Calculated properties

| compound | space group | method | remark | calculated lowest direct band-gap energy E_dir [eV] |
|---|---|---|---|---|
| LaAuMgSb₂ | P3m1 | LDA (VWN) | doubtful: the gap is so narrow that the bands may be crossed or inverted | 0.016 |